DFT results

OH- and NH-covered beta-phase Si3N4(0001) (6.0 and 6.0 per nm², respectively), N atom (in C8H25N4Ti; bonded to 2 C and Ti; one of 3 alike) of reacted Ti(NMe2)4 (turned into C8H25N4Ti (with H from the slab, on O)), at a coverage of 0.67/nm² by PBEsol ΔSCF on r2SCAN+rVV10 geometries (remark: its lab check passed, but had no case like this; the surface is metastable, as it has a lower form; other products may be lower) -> N 1s binding energy (referenced to the vacuum level of the adsorbate-free surface, calibrated to one measured line) 403.05 eV, N 1s core-level shift with respect to the substrate line 0.13 eV
HfO2(-111) (monoclinic, hydroxylated, 2.3 terminal OH nm⁻² + 2.3 bridging OH nm⁻²), N atom (bonded to 2 C and Mo, and to Hf of the surface; one of 2 alike) of intact adsorbed Mo(NtBu)2(NMe2)2, at a coverage of 0.57/nm² by r2SCAN ΔSCF on r2SCAN+rVV10 geometries (remark: its lab check passed, but had no case like this) -> N 1s binding energy (referenced to the vacuum level of the adsorbate-free surface, calibrated to one measured line) 402.79 eV
clean Ge(100)-p(2×2) with buckled dimers, N atom (bonded to 3 C, and to Ge of the surface) of intact adsorbed NMe3, at a coverage of 0.78/nm² by HSE06 ΔSCF on r2SCAN+rVV10 geometries -> N 1s binding energy (referenced to the vacuum level of the adsorbate-free surface, calibrated to one measured line) 405.63 eV
α-cristobalite SiO2(101) at a surface fluorine coverage of 4.9 nm⁻², N atom (in C9H17N2Zr; bonded to 2 C and Zr; one of 2 alike) of reacted ZrCp(NMe2)3 (split into C9H17FN2Zr (with F from the slab, with no bond to the surface) and C2H6N (on Si)), at a coverage of 0.61/nm² by HSE06 ΔSCF on r2SCAN+rVV10 geometries (remark: its lab check passed, but had no case like this; other products may be lower) -> N 1s binding energy (referenced to the vacuum level of the adsorbate-free surface, calibrated to one measured line) 403.35 eV
AlN(10-10) surface with every topmost Al capped by one NH2 and every topmost N by one H, surface N atom (bonded to 2 H and Al, and to Ga of the adsorbate; donating 2 H bonds to N; 0.1 Å above the adsorbate-free surface's top heavy atom) beside intact adsorbed GaMe3, at a coverage of 1.08/nm² by PBEsol ΔSCF on r2SCAN+rVV10 geometries (remark: its lab check passed, but had no case like this) -> N 1s binding energy (referenced to the vacuum level of the adsorbate-free surface, calibrated to one measured line) 402.49 eV, N 1s core-level shift with respect to the substrate line 1.55 eV